Calculated properties

crystal  symmetry  theory  mean Bader basin volume (Rb) [Å³]  mean Bader basin volume (Pd) [Å³]  mean Bader basin volume (I) [Å³]  mean Bader basin volume (Br) [Å³]
Br3IPdRb2  Amm2, orthorhombic  r²SCAN+rVV10  28.0  24.8  48.7  38.4